Simulation summary

According to DFT-HSE06, Lu₃N₁₂W₄Y (C2, no. 5) has a calculated band gap of 3.19 eV.

According to LAK, AcFeO₆Pb₂ (R3, no. 146) has a calculated largest energy gap near the Fermi level of 1.198 eV and a calculated energy of the lowest unoccupied state relative to the highest occupied state of 1.198 eV.

At the PBEsol+SOC level, Al₄Co₆CuNi (I4/mmm, no. 139) shows a magnetic moment of 0.25 μB per atom.

According to r2SCAN+D3(BJ)-ATM, oxygen-site arsenic (site 2 of 4) in O₂Ti-B (1 in every 24 substituted) has a total magnetic moment per cell of 1 μB and a largest single-site spin moment (m_max) of 0.528 μB.

According to HSE12, Co₂NiPd₃Ti₆ (Cmmm, no. 65) has a volume of 14.0 Å³ per atom.

At the MACE-MPA-0 (machine-learned potential) level, Mo substituting for Zr in Sc3ZrSn2N2 (P3m1) (1 in 4) shows an energy of substitution of 1.81 eV.

At the PET-OMat-S (machine-learned potential) level, a (101) slab of Hf₂Rh₃Y (P4/mmm, no. 123) (9.2 Å thick) shows a specific surface energy of 1.72 J/m^2.

At the HSE12 level, nickel-site platinum (site 2 of 3) in Ni₃RuTi₄ (P4/mmm, no. 123) (1 in every 12 substituted) shows a density of states N(E) averaged over approximately E_F ± 0.4 eV of 0.704 states/eV per atom.

At the DFT-PBEsol level, CaBi2O4 (C2/m) shows a cell length a of 11.22 Å, a cell length b of 3.503 Å, a c-axis lattice parameter of 6.573 Å, a ρ_calc of 7.235 g/cm3, a ⟨d_NN⟩ of 2.207 Å and a conventional-cell β of 111.9 °.

According to DFT-PBEsol, AlPtY₄Zn₂ (R3̄m, no. 166) has a calculated band gap of 0.00 eV.

At the DFT-PBEsol level, Co8NiAg (P3m1) shows a density of states N(E) averaged over approximately E_F ± 0.4 eV of 0.915 states/eV per atom, a spin polarisation near the Fermi level of -54.13 % and a largest single-site spin moment (m_max) of 1.698 μB.

At the DFT (LDA) level, HInKSb (R3m, no. 160) shows an electron effective mass of 0.05 m_0.

According to DFT-PBEsol, MgZn2WN4 (I-42m) has a lowest zone-center optical phonon frequency (negative if imaginary) of 150.4 1/cm.

According to DFT-r2SCAN, a (110) film of NbPdZn2 (about 8 Å thick (on the ordered crystal's own axes), with Ti for the outermost Nb) has a magnetic moment of 0.22 μB per atom.

According to DFT-HSE06, SrLaAgSTe2 (Cmcm) has a calculated minimum vertical band gap of 1.984 eV.

According to DFT-PBEsol, Nb2Co2In (P4/mbm) has a density of states N(E) averaged over approximately E_F ± 0.2 eV of 0.729 states/eV per atom, a Voigt–Reuss–Hill shear modulus of 73.65 GPa, a VRH-averaged elastic modulus E of 196.3 GPa, an elastic stiffness c11 of 277.7 GPa, an elastic stiffness c12 of 144.9 GPa and an elastic stiffness c13 of 160.6 GPa.

At the DFT-HSE06 level, a (111)-oriented slab of IrRh₃ (t ≈ 11 Å, outermost Ir atoms replaced with Pt) shows a work function of 5.14 eV.

At the DD-r2SCANH level, As substituting for N (next to 2 Al, 3 In and 1 Sc) in ScIn2AlN4 (P2/m) (1 in 16) shows a calculated largest energy gap near the Fermi level of 2.038 eV and a calculated energy of the lowest unoccupied state relative to the highest occupied state of 2.038 eV.

According to rev-vdW-DF2, NbVC (P3m1) has a density of states N(E) averaged over approximately E_F ± 0.4 eV of 0.627 states/eV per atom.

At the MACE-MPA-0 (machine-learned potential) level, AuNi₂Pt₂Sc (Imm2, no. 44) shows a bulk modulus of 163 GPa.

At the r2SCAN+D3(BJ)-ATM level, bismuth-site cadmium (site 2 of 2) in Bi₂LaO₆Sc (R3, no. 146) (1 in every 6 substituted) shows a calculated largest energy gap near the Fermi level of 2.303 eV and a calculated energy of the lowest unoccupied state relative to the highest occupied state of 0.293 eV.

According to DFT-PBEsol, YAlO3 (Pmc21) has a heat of formation of -3.35 eV per atom. As measured, YAlO3 (perovskite, Pnma) has a formation enthalpy of -1813.4 kJ/mol, or -3.7589 eV/atom (298 K).

At the GAM level, neutral interstitial oxygen in GeNa₂O₃ (Cm, no. 8) (relative to the pure elements, supercell of 36 atoms) (remark: doubtful: it includes the strain energy of another functional's geometry) shows an energy of formation of 1.88 eV.

At the rVV10 level, S₄Se₂Sn₂Ta (Cm, no. 8) shows a lowest zone-center optical phonon frequency (negative if imaginary) of 23.08 1/cm.

According to DFT-PBEsol, TaNiGe (Pnma) has a heat of formation of -0.50 eV per atom.

At the PET-OMAD-S+D3(BJ) (machine-learned potential) level, a (010) slab of Cl₂H₃Rb₅ (C2/m, no. 12) (8.7 Å thick) (remark: doubtful: the cells may differ in a second way, such as a distortion that only some of them made, so their differences needn't come from the stated change) shows a specific surface energy of 0.36 J/m^2.

At the SevenNet-l3i5 (machine-learned potential) level, Co substituting for Ir in VIr3 (Pm-3m) (1 in 24) shows an energy of substitution of 0.33 eV.

At the DFT-r2SCAN level, Te substituting for S (2-fold site) in In2S3 (I41md) (1 in 18) shows a calculated largest energy gap near the Fermi level of 1.910 eV and a calculated energy of the lowest unoccupied state relative to the highest occupied state of 1.910 eV. Experimentally, undoped In2S3 (β, I41/amd) has a band gap of 2.1 eV (indirect).

According to DFT-HSE06, a (101̄0) slab of AsMnNb (P6̄2m, no. 189) (16.7 Å thick) (remark: not the ground state) has a density of states N(E) averaged over approximately E_F ± 0.2 eV of 0.391 states/eV per atom, a spin polarisation near the Fermi level of -2.87 % and a largest single-site spin moment (m_max) of 3.970 μB.

At the r2SCAN+rVV10 level, silver-site lead (site 2 of 2) in Ag₃NbSe₂Te₂ (Cmm2, no. 35) (1 in every 12 substituted) (remark: doubtful: it includes the strain energy of another functional's geometry) shows an energy of substitution of 0.94 eV.

According to optPBE-vdW, In₂LaNi₉ (P4/mbm, no. 127) has a density of states N(E) averaged over approximately E_F ± 0.4 eV of 1.276 states/eV per atom, a spin polarisation near the Fermi level of -11.40 % and a largest single-site spin moment (m_max) of 0.148 μB.

At the MS0 level, a (112̄0) slab of C₂SbSnZr₄ (P6̄m2, no. 187) (6.7 Å thick) shows a work function of 3.35 eV.